Computed values

Q: What does PBEsol+D3(BJ) give for Cu2ZnIn2Se4S in Cm (remark: doubtful: it includes the strain energy of another functional's geometry)?
A: The energy of mixing from Cu2ZnIn2S5 and Cu2ZnIn2Se5 in the Cm structure is -0.550 meV/atom.